Task: estimate the r²SCAN result for the (10-10) facet of CuCaSb (No. 194) (slab: large).
Answer: meta-GGA (r2SCAN) adsorption energy for *O 0.16 eV

Task: estimate the r2SCAN+rVV10 result for HfBaSe3 (No. 2).
Answer: crystal density 6.48 g/cm³, energy relative to the most stable decomposition products 43 meV per atom and cohesive energy of the solid 5.30 eV per atom